Calculated properties

Calculations on an O atom (bonded to 1 Ga and 2 Zn; 3.45 Å from the defect) at an O vacancy (charge +2; the missing O was bonded to 1 In, 1 Ga and 2 Zn; nearest metals Zn at 1.5 Å, Ga at 2.3 Å, In at 2.4 Å, Ga at 3.2 Å and Zn at 3.3 Å) in amorphous InGaZnO4 of low density (5.53 g/cm³) with r2SCAN (remark: such values missed their lab check; a learned potential made the glass) yield a ¹⁷O QCC (C_Q) of 5.38 MHz and a ηQ of 0.63.

Calculations on the band of the antisymmetric deformation of CH3 bonded to N (8 modes per cell) at the reacting site after the step Hf-O-H* + SiH(NMe2)3 → Hf-O-SiH(NMe2)2* + HNMe2 (earlier: HfCl4 binds at O-H and loses Cl as HCl, then H2O replaces the grafted group's Cl with OH, releasing HCl (three times)) on α-cristobalite SiO2(101) with 4.9 single silanols per nm² (1.6 nm² cell) with r2SCAN+rVV10 (remark: not checked against measurements; the product may have lower forms) yield an integrated IR absorption intensity per cell, polarised along the surface normal of 19 km/mol.

Calculations on an O atom (bonded to 3 In and 1 Zn; 3.63 Å from the defect) at an O vacancy (charge +2; the missing O was bonded to 2 In and 2 Zn; nearest metals Zn at 2.1 Å, In at 2.4 Å, Zn at 2.5 Å, In at 2.7 Å and In at 3.2 Å) in amorphous In-Zn-O with In:Zn = 2:1 with LAK on r2SCAN geometries (remark: such values missed their lab check; a learned potential made the glass) yield a ¹⁷O QCC (C_Q) of -1.75 MHz.

Calculations on Nb_{Hf}–H_{i} in baddeleyite-type hafnia (charge +1, spin 1/2, about C1 symmetry, nucleus: Nb with 7 O at 2.05 to 2.20 Å and 1 H at 2.33 Å, part of the defect and with the most spin) with r2SCAN on HSE06 geometries yield a site spin magnetisation (Voronoi-cell integration) of 0.743 electrons.

Calculations on wurtzite ZnO with Cd on 25% of the cation sites ((0001) film at -2% biaxial strain, one quasi-random Zn36Cd12O48 cell, uniform polarization reversal through the layered hexagonal structure) with LDA (remark: not checked against measurements) yield an energy barrier to polarisation reversal, ΔEb of 297.7 meV per formula unit, an E_reversed − E_initial (dopants fixed in place) of 0.8 meV per formula unit and a Ps = ΔP/2 along the c axis of 91.5 μC cm⁻².

With HSE06 ΔSCF, we obtain for a Hf atom (bonded to 6 O at 1.93 to 2.57 Å; 4.6 Å from the defect's centre; 1.4 Å into the orthorhombic Hf0.5Zr0.5O2 from the interface) at an O vacancy with added H (charge +3; 1.4 Å into the amorphous SiO2 from the interface) in a stack of orthorhombic Hf0.5Zr0.5O2(100) film on an amorphous SiO2 substrate (remark: atoms' shifts narrowly missed their lab check; one small model of the interface; the alloy is an ordered stand-in; includes a wider rearrangement of the stack; atoms move off their sites; the passivant doesn't stay bonded at the defect; the frozen core made Hf's shifts 21% too large in test molecules) a Hf 4f core-level shift vs. the average line in pristine orthorhombic Hf0.5Zr0.5O2 of 0.38 eV.

With r2SCAN, we obtain for a Co_{Y} center in cubic yttria (Y site in a shell of 6 O, mean radius 2.28 Å, charge states -1 and -2 with net moments of 3 μB and 2 μB respectively, the -1 state being metastable) (remark: such energies were too low in their lab check) a vertical photoionization energy for electron emission from charge state -2 of 2.09 eV.

Calculations on a free-standing (110) film of 4 cation layers cut from α-PbO2-type (Pbcn) SnO2 (indexed on a 4.7 × 5.7 × 5.2 Å cell, with 2 HF taken up on each face per 39 Å² cell) with LDA on r2SCAN+rVV10 geometries (remark: not checked against measurements) yield a surface energy per unit area (mean of both faces, relative to the crystal and free HF at 0 K) of -0.52 J m-2, an energy with respect to bulk rutile (P42/mnm) and gas-phase HF at 0 K of -119.5 meV per cation, a relative energy of the corresponding bulk phase (bulk rutile, P42/mnm, taken as zero) of 36.8 meV per cation and an energy of adsorption on the initially bare film, per HF (negative when energetically favoured) of -2.478 eV.

Calculations on the reaction Rh(acac)(CO)2* → Rh(CH3C(O)CHC(CH2)O)(CO)2* + H* on Rh(111) precovered with 6.4 CH3 per nm² (1.57 nm² cell, acac: acetylacetonate) with harmonic transition-state theory on r2SCAN+rVV10//rev-vdW-DF2 (remark: the same calculation in rev-vdW-DF2 missed its lab check on clean surfaces' barriers; the barrier may be too high, as the path starts above the reactants' lowest state; any barrier to entering the layer is left out; the slab's lower magnetic state isn't used; may be too fast, as any rise to the separated fragments isn't counted) yield a base-10 logarithm of the reaction probability per incident gas molecule at 300 °C, if not blocked by the layer of 0.0.

With r2SCAN on HSE06 geometries, we obtain for Mg on Ga's site next to Si on Ga's site in beta-Ga2O3 (space group C2/m) (charge +1, spin 1/2, on the Ga site with 4 O at a mean 1.84 Å and the Ga site with 6 O at a mean 2.00 Å, about C1 symmetry, nucleus: Mg with 6 O at 2.00 to 2.14 Å, part of the defect, 2.14 Å from the atom with the most spin) a site spin magnetisation (Voronoi-cell integration) of -0.004 electrons.

Calculations on an Al atom (in AlCl2; bonded to 2 Cl, and to 2 O of the surface) of reacted AlCl3 (split into AlCl2 (on O and Zn) and Cl (on Zn)) on hydroxylated w-ZnO(0001) with a bridging OH coverage of 5.6 nm⁻² (at a coverage of 0.92/nm²) with HSE06 ΔSCF on r2SCAN+rVV10 geometries (remark: not checked against measurements; the slab has an unscreened polarization field; other products may be lower) yield an Al 2p3/2 core-level shift with respect to Al bound to 3 Cl atoms in gaseous AlCl3 of -4.78 eV.

With r2SCAN ΔSCF on r2SCAN+rVV10 geometries, we obtain for a Br atom (bonded to Al of the surface; accepting an H bond from O) of reacted HBr (split into Br (on Al) and H (on O)) on hydroxyl-covered α-Al2O3(1-102) bearing 4.1 bridging and 4.1 terminal OH per nm² (at a coverage of 0.82/nm²) (remark: its lab check passed, but had no case like this; other products may be lower) a Br 3d5/2 core-level binding energy (CLBE, from the surface's pre-adsorption vacuum level, aligned to one measured peak) of 73.72 eV.